Computed values

MnRuSi₂ [P4/mmm] was studied in r2SCAN, where its reflectivity (450 nm) equals 51 %, its reflectivity (550 nm) equals 40 %, its reflectivity (633 nm) equals 36 % and its reflectivity (650 nm) equals 34 %.